| crystal | space group | system | theory | result |
|---|---|---|---|---|
| Rb2PdO2 | Immm | - | DFT (LDA) | lowest optical-branch frequency at the BZ center (negative for an imaginary mode) 73.66 cm^-1 |
| In3Ga2As4Sb | R3m | +1% biaxial strain in the (0001) plane | MACE-MPA-0 (machine-learned potential) | lowest optical-branch frequency at the BZ center (negative for an imaginary mode) 28.56 cm^-1 |
| triclinic GaPSSe3 | P1 | (001) biaxial strain, ε = +1.5% | DFT-r2SCAN | lowest optical-branch frequency at the BZ center (negative for an imaginary mode) 59.69 cm^-1; mean electronic dielectric constant ε_∞ 5.960; orientationally averaged refractive index in the long-wavelength limit 2.441 |
| Zn3S2Te | I-4m2 | - | DFT (LDA) | lowest optical-branch frequency at the BZ center (negative for an imaginary mode) 58.87 cm^-1 |
| NaMgAsO4 | I-4 | at 5 GPa | DFT-PBEsol | lowest optical-branch frequency at the BZ center (negative for an imaginary mode) 145.6 cm^-1; mean electronic dielectric constant ε_∞ 2.579; orientationally averaged refractive index in the long-wavelength limit 1.606; n_e − n_o -0.003 |
| trirutile MgTa2O6 | - | uniaxial strain ε = +1.6% along [110] | DFT-HSE06 | lowest optical-branch frequency at the BZ center (negative for an imaginary mode) -28.23 cm^-1 |
| tetragonal LaLuV2O8 | I-4m2 | constrained to the LuInV2O8 lattice | DFT-r2SCAN | lowest optical-branch frequency at the BZ center (negative for an imaginary mode) -132.2 cm^-1 |
| tetragonal ordered MgSn0.5Si0.5N2 | I-42m | at 10 gigapascals | DFT-PBEsol | lowest optical-branch frequency at the BZ center (negative for an imaginary mode) 197.8 cm^-1; Tr(κ_L)/3 at 300 K 53.16 W/(m·K); phonon thermal conductivity κ_ph in the plane normal to c at 300 K 57.51 W/(m·K); lattice thermal conductivity parallel to c (300 K) 44.45 W/(m·K); isotopically pure lattice thermal conductivity κ_pure at 300 K, averaged over x, y and z 59.44 W/(m·K) |